First-principles data

Task: estimate the DD-RSH-CAM result for La on Ta's site in B-Ta2O5 in C2/c (remark: less sure for a partly filled d or f shell; the carriers may be the host's own; a charge may not be stable).
Answer: E(+4/+3) - E_VBM 1.26 eV, E_CBM - E(+4/+3) 4.40 eV, E(+3/+2) - E_VBM 1.60 eV and E_CBM - E(+3/+2) 4.06 eV